Relaxed structures from a DFT study of Br at the Σ9 (114)[1-10] symmetric tilt grain boundary in bcc Mo

They can include metastable forms and reference structures, such as a clean host or a free molecule. Learned potentials proposed many of the starting structures, and made any amorphous part.

A slab (BrMo143), relaxed in r2SCAN with the first 20 atoms held:
144
Lattice="8.9117 0 0 0 9.4523 0 0 0 38.85" pbc="T T F"
Mo 3.34 0.533 18.124
Mo 7.796 0.533 18.124
Mo 1.112 5.259 18.124
Mo 5.568 5.259 18.124
Mo 3.34 3.082 18.81
Mo 7.796 3.082 18.81
Mo 1.112 7.808 18.81
Mo 5.568 7.808 18.81
Mo 1.112 3.729 20.151
Mo 5.568 3.729 20.151
Mo 3.34 8.455 20.151
Mo 7.796 8.455 20.151
Mo 1.112 1.107 20.379
Mo 5.568 1.107 20.379
Mo 3.34 5.833 20.379
Mo 7.796 5.833 20.379
Mo 3.34 3.213 21.536
Mo 7.796 3.213 21.536
Mo 1.112 7.939 21.536
Mo 5.568 7.939 21.536
Mo 1.112 1.049 6.497
Mo 5.568 1.05 6.497
Mo 3.34 5.776 6.497
Mo 7.795 5.776 6.497
Mo 1.11 3.508 7.136
Mo 5.566 3.508 7.136
Mo 3.338 8.234 7.136
Mo 7.794 8.234 7.136
Mo 3.338 1.495 7.759
Mo 7.794 1.495 7.759
Mo 1.11 6.222 7.759
Mo 5.566 6.222 7.759
Mo 3.339 4.136 8.454
Mo 7.795 4.136 8.454
Mo 1.111 8.862 8.454
Mo 5.567 8.862 8.454
Mo 1.111 2.075 9.287
Mo 5.567 2.075 9.287
Mo 3.339 6.801 9.287
Mo 7.795 6.801 9.287
Mo 1.11 4.682 10.005
Mo 5.566 4.682 10.005
Mo 3.338 9.409 10.005
Mo 7.794 9.409 10.005
Mo 3.339 2.569 10.749
Mo 7.795 2.57 10.749
Mo 1.111 7.296 10.749
Mo 5.567 7.296 10.749
Mo 1.111 0.455 11.473
Mo 5.567 0.455 11.473
Mo 3.339 5.181 11.473
Mo 7.795 5.181 11.473
Mo 1.111 3.089 12.248
Mo 5.567 3.089 12.248
Mo 3.339 7.815 12.248
Mo 7.795 7.815 12.248
Mo 3.339 0.99 12.961
Mo 7.795 0.99 12.961
Mo 1.111 5.716 12.961
Mo 5.567 5.716 12.961
Mo 3.339 3.628 13.723
Mo 7.795 3.628 13.724
Mo 1.111 8.354 13.724
Mo 5.567 8.354 13.724
Mo 1.112 1.517 14.448
Mo 5.567 1.516 14.447
Mo 3.34 6.242 14.447
Mo 7.795 6.243 14.447
Mo 1.112 4.141 15.204
Mo 5.568 4.141 15.204
Mo 3.34 8.867 15.204
Mo 7.796 8.867 15.204
Mo 3.341 2.019 15.926
Mo 7.796 2.019 15.926
Mo 1.113 6.746 15.926
Mo 5.569 6.746 15.926
Mo 3.341 4.676 16.702
Mo 7.797 4.676 16.703
Mo 1.113 9.402 16.703
Mo 5.569 9.402 16.703
Mo 1.113 2.556 17.425
Mo 5.569 2.556 17.425
Mo 3.341 7.282 17.423
Mo 7.797 7.282 17.424
Mo 3.34 0.648 22.17
Mo 7.796 0.649 22.166
Mo 1.113 5.374 22.162
Mo 5.567 5.374 22.163
Mo 1.113 2.686 22.932
Mo 5.568 2.685 22.932
Mo 3.34 7.412 22.924
Mo 7.797 7.41 22.93
Mo 1.113 0.085 23.628
Mo 5.568 0.085 23.63
Mo 3.34 4.811 23.638
Mo 7.795 4.81 23.637
Mo 3.339 2.158 24.424
Mo 7.794 2.156 24.423
Mo 1.111 6.883 24.421
Mo 5.567 6.883 24.42
Mo 1.111 4.28 25.129
Mo 5.57 4.28 25.131
Mo 3.34 9.004 25.142
Mo 7.793 9.008 25.131
Mo 1.109 1.651 25.883
Mo 5.569 1.652 25.886
Mo 3.339 6.375 25.87
Mo 7.794 6.379 25.883
Mo 3.339 3.747 26.612
Mo 7.794 3.755 26.61
Mo 1.113 8.488 26.597
Mo 5.563 8.486 26.602
Mo 3.339 1.118 27.39
Mo 7.791 1.123 27.39
Mo 1.115 5.843 27.382
Mo 5.562 5.84 27.381
Mo 1.123 3.235 28.089
Mo 5.556 3.228 28.102
Mo 3.335 7.97 28.119
Mo 7.793 7.958 28.099
Mo 1.107 0.634 28.849
Mo 7.8 5.348 28.839
Mo 3.334 5.361 28.826
Mo 5.564 0.638 28.858
Mo 3.338 2.717 29.626
Mo 7.788 2.73 29.579
Mo 1.109 7.465 29.562
Mo 5.566 7.472 29.564
Mo 3.336 0.046 30.373
Mo 7.79 0.061 30.381
Mo 1.112 4.808 30.396
Mo 5.572 4.823 30.376
Mo 1.065 2.135 31.031
Mo 5.596 2.161 31.096
Mo 3.337 6.844 31.094
Mo 7.808 6.9 31.099
Mo 3.396 4.201 31.671
Mo 7.833 4.199 31.711
Mo 1.107 8.921 31.685
Mo 5.574 8.872 31.683
Mo 7.828 1.728 32.35
Mo 1.097 6.433 32.344
Mo 5.581 6.421 32.35
Br 4.478 2.765 33.532

A slab (BrMo143), relaxed in r2SCAN with the first 20 atoms held:
144
Lattice="8.9117 0 0 0 9.4523 0 0 0 38.85" pbc="T T F"
Mo 3.34 0.533 18.124
Mo 7.796 0.533 18.124
Mo 1.112 5.259 18.124
Mo 5.568 5.259 18.124
Mo 3.34 3.082 18.81
Mo 7.796 3.082 18.81
Mo 1.112 7.808 18.81
Mo 5.568 7.808 18.81
Mo 1.112 3.729 20.151
Mo 5.568 3.729 20.151
Mo 3.34 8.455 20.151
Mo 7.796 8.455 20.151
Mo 1.112 1.107 20.379
Mo 5.568 1.107 20.379
Mo 3.34 5.833 20.379
Mo 7.796 5.833 20.379
Mo 3.34 3.213 21.536
Mo 7.796 3.213 21.536
Mo 1.112 7.939 21.536
Mo 5.568 7.939 21.536
Br 1.112 4.377 5.097
Mo 5.569 1.053 6.459
Mo 3.226 5.654 6.53
Mo 7.911 5.652 6.53
Mo 1.113 2.175 6.865
Mo 3.331 8.225 7.138
Mo 7.805 8.228 7.138
Mo 5.568 3.473 7.155
Mo 5.567 6.206 7.74
Mo 3.385 1.472 7.814
Mo 7.75 1.472 7.813
Mo 1.111 6.233 7.815
Mo 5.568 8.837 8.417
Mo 1.113 8.869 8.422
Mo 3.32 4.147 8.478
Mo 7.816 4.147 8.477
Mo 1.112 2.104 9.311
Mo 5.567 2.054 9.293
Mo 3.346 6.801 9.274
Mo 7.789 6.802 9.273
Mo 1.111 4.685 10.012
Mo 5.567 4.687 9.963
Mo 3.337 9.415 10.007
Mo 7.797 9.416 10.007
Mo 1.112 7.311 10.727
Mo 5.567 7.293 10.735
Mo 3.358 2.575 10.786
Mo 7.776 2.575 10.786
Mo 5.567 0.442 11.471
Mo 1.111 0.45 11.473
Mo 3.334 5.19 11.487
Mo 7.802 5.191 11.488
Mo 5.568 3.092 12.24
Mo 3.335 7.816 12.243
Mo 7.8 7.816 12.243
Mo 1.111 3.089 12.256
Mo 5.567 5.715 12.943
Mo 3.34 0.995 12.963
Mo 7.794 0.995 12.963
Mo 1.112 5.716 12.96
Mo 3.342 3.634 13.736
Mo 7.794 3.635 13.736
Mo 1.112 8.351 13.721
Mo 5.568 8.357 13.719
Mo 1.112 1.519 14.446
Mo 5.568 1.515 14.444
Mo 3.342 6.249 14.451
Mo 7.794 6.249 14.452
Mo 1.113 4.146 15.202
Mo 5.569 4.141 15.204
Mo 3.34 8.868 15.205
Mo 7.796 8.868 15.205
Mo 3.338 2.02 15.928
Mo 7.799 2.02 15.928
Mo 1.112 6.748 15.925
Mo 5.569 6.745 15.922
Mo 3.341 4.678 16.708
Mo 7.797 4.679 16.708
Mo 1.113 9.401 16.702
Mo 5.569 9.402 16.702
Mo 1.113 2.556 17.425
Mo 5.569 2.555 17.423
Mo 3.342 7.284 17.425
Mo 7.796 7.284 17.426
Mo 3.34 0.647 22.167
Mo 7.796 0.647 22.167
Mo 1.112 5.373 22.167
Mo 5.568 5.373 22.167
Mo 1.113 2.684 22.931
Mo 5.569 2.684 22.931
Mo 3.341 7.41 22.932
Mo 7.797 7.41 22.932
Mo 1.113 0.083 23.63
Mo 5.569 0.084 23.63
Mo 3.341 4.809 23.63
Mo 7.796 4.809 23.63
Mo 3.339 2.154 24.424
Mo 7.795 2.155 24.424
Mo 1.111 6.881 24.423
Mo 5.567 6.881 24.424
Mo 1.111 4.278 25.135
Mo 5.567 4.278 25.135
Mo 3.339 9.004 25.135
Mo 7.795 9.004 25.135
Mo 1.111 1.646 25.885
Mo 5.567 1.646 25.885
Mo 3.339 6.372 25.885
Mo 7.795 6.372 25.885
Mo 3.339 3.756 26.596
Mo 7.795 3.756 26.596
Mo 1.111 8.482 26.596
Mo 5.567 8.482 26.596
Mo 3.339 1.113 27.388
Mo 7.795 1.113 27.388
Mo 1.111 5.84 27.388
Mo 5.567 5.84 27.388
Mo 1.11 3.229 28.105
Mo 5.566 3.229 28.105
Mo 3.338 7.956 28.105
Mo 7.794 7.956 28.105
Mo 1.109 0.617 28.848
Mo 5.565 0.617 28.847
Mo 3.337 5.343 28.848
Mo 7.793 5.343 28.848
Mo 3.339 2.735 29.562
Mo 7.795 2.735 29.562
Mo 1.111 7.462 29.562
Mo 5.567 7.462 29.562
Mo 3.338 0.069 30.402
Mo 7.794 0.07 30.402
Mo 1.111 4.796 30.402
Mo 5.566 4.796 30.402
Mo 1.11 2.155 31.094
Mo 5.566 2.155 31.094
Mo 3.338 6.881 31.094
Mo 7.794 6.881 31.094
Mo 3.337 4.172 31.713
Mo 7.793 4.172 31.713
Mo 1.109 8.899 31.713
Mo 5.565 8.899 31.713
Mo 3.338 1.714 32.356
Mo 7.794 1.714 32.356
Mo 1.11 6.44 32.356
Mo 5.566 6.44 32.356
